Calculated properties

| Crystal | Functional | Remark | Result |
|---|---|---|---|
| P-62m Pd₂Ge(10-10)/I-42d CuAlS₂(101) interface | r2SCAN+rVV10 | this method failed a lab check: work of separation | interface separation energy 1.09 J/m² |
| Pn-3m Cu₂O(110)/I4/m XeIF₇(112) interface | r2SCAN+rVV10 | - | interface separation energy 1.14 J/m² |
| F-43m InP(100)/P-4m2 InGaP₂(001) [zincblende (100)] interface, coincidence cell 4 | r2SCAN+rVV10 | - | interface separation work (W_sep) 2.36 J/m² |
| Fm-3m Mg₂Si(111)/Fd-3m Si(111) interface | r2SCAN+rVV10 | - | interface separation energy 1.38 J/m²; interfacial dipole -1.71 eV |
| R-3m Sr₃P₂O₈(0001)/P3₂21 SiO₂(10-10) interface | r2SCAN+rVV10 | - | interface separation energy 0.62 J/m²; interfacial dipole -3.62 eV |
| P4₂/mnm FeF₂(101)/Cmc2₁ Si₂N₂O(100) interface | r2SCAN+rVV10 | - | interface separation energy 2.39 J/m²; interfacial dipole 0.48 eV |
| Aem2 Ta₃S₂(010)/P-43m Cu₃NbS₄(110) interface | r2SCAN+rVV10 | this method failed a lab check: work of separation | interface separation energy 0.47 J/m² |
| Pbcn Mo2C(010) on Fm-3m Ag(111) | r2SCAN+rVV10 | - | interface separation energy 2.66 J/m²; minimum interfacial distance 2.24 angstrom; work function difference (Mo₂C minus Ag) -0.36 eV |
| P-43m Cu₃VS₄(110)/R-3 MgPdF₆(01-12) interface | r2SCAN+rVV10 | - | interface separation energy 0.54 J/m²; interfacial dipole -0.82 eV |
| Pm-3m HfRu(110) on Im-3 IrSb3(110) | r2SCAN+rVV10 | this method failed a lab check: work of separation | interface separation energy 2.83 J/m² |
| Fd-3m Ge(111)/R-3m Th₃N₄(0001) interface | r2SCAN+rVV10 | - | interface separation energy 1.45 J/m²; interfacial dipole 0.69 eV |
| P-62m Pt₂Ge(10-11)/I4₁md TaAs(001) interface | r2SCAN+rVV10 | - | interface separation energy 2.42 J/m²; work function difference (Pt₂Ge minus TaAs) 0.68 eV |
| Pm-3m TaIr3(100) on I41md TaP(001) | r2SCAN+rVV10 | the work of separation and contact potential missed their lab checks | interface separation energy 4.36 J/m²; work function difference (TaIr₃ minus TaP) 0.66 eV |
| Pm-3m SrMnO₃(110)/Pnma LaGaO₃(001) interface | r2SCAN+rVV10 | - | interface separation energy 3.19 J/m² |
| P-62m Pd₂Si(10-10)/P-1 HfZrO₄(101) [baddeleyite (-101)] interface | r2SCAN+rVV10 | this method failed a lab check: work of separation | interface separation energy 1.40 J/m² |
| P4/nmm AgLaOS(001) on P4/nmm NaMgAs(001) | r2SCAN+rVV10 | - | interface separation energy 1.18 J/m²; interfacial dipole 2.39 eV |
| P6₃/mmc Ti₂AlN(0001)/Fd-3m ZnAl₂O₄(111) interface | r2SCAN+rVV10 | this method failed a lab check: work of separation | interface separation energy 2.90 J/m² |
| I4₁md NbAs(001)/P6₃/m Nb₃S₄(11-20) interface | r2SCAN+rVV10 | the work of separation and contact potential missed their lab checks | interface separation energy 0.72 J/m²; work function difference (NbAs minus Nb₃S₄) -0.29 eV |
| I4₁md NbP(001)/Ccce AuSn₄(010) interface | r2SCAN+rVV10 | the work of separation and contact potential missed their lab checks | interface separation energy 1.53 J/m²; work function difference (NbP minus AuSn₄) 0.25 eV |
| C2/c CaGa4O7(20-1) on Fm-3m Mg2Ge(111) | r2SCAN+rVV10 | - | interface separation energy 1.66 J/m²; interfacial dipole 0.33 eV |
| Fm-3m Ag(111)/I-42d SiO₂(101) interface | r2SCAN+rVV10 | this method failed a lab check: work of separation | interface separation energy 0.45 J/m² |
| I4₁md NbAs(001)/P-4m2 InGaAs₂(100) [zincblende (110)] interface | r2SCAN+rVV10 | this method failed a lab check: work of separation | interface separation energy 0.74 J/m² |
| Pnma BaBr2(001) on P3121 GeO2(10-10) | r2SCAN+rVV10 | - | interface separation energy 0.32 J/m²; minimum interfacial distance 2.31 angstrom; interfacial dipole -0.83 eV |
| P3121 Se(10-10) on P3121 GeO2(10-10) | r2SCAN+rVV10 | - | interface separation energy 0.25 J/m²; minimum interfacial distance 3.17 angstrom; interfacial dipole -0.06 eV |